Computed values

[r2SCAN molecular dynamics] clean Mo(110) + 10.7 H/nm², recoil ejection of H from the surface, kick along the outward normal to the H atom, which has 3 H-Mo bonds to the surface and is outermost, 0.84 nm² cell at 0 K (remark: not checked against measurements): outward kinetic energy left to the H once it has escaped (estimated after a recoil of 3.305 eV) = 0.08 eV, outward kinetic energy left to the H once it has escaped (estimated after a recoil of 4.763 eV) = 1.56 eV